Task: estimate the r²SCAN result for AgIn2SbO6 (R3).
Answer: Pugh's ratio B/G 3.08, v_l 5.40 km s⁻¹, S-wave velocity V_S 2.57 km s⁻¹, Debye-averaged speed of sound 2.89 km s⁻¹, θ_D 366 K and κ_min 1.1 W/(m K)